DFT results

Sc3As2 [Pnma], (001) surface, ending in half a plane of As over Sc, Sc, As, Sc, Sc, As, Sc, Sc, 2 As, Sc and Sc / r2SCAN meta-GGA / outer atoms move out from slab middle (As): -0.31 Å
GdZnAsO(101) slab [P4/nmm], Gd termination above ZnO / r2SCAN meta-GGA / outer atoms move out from slab middle (Gd): -0.24 Å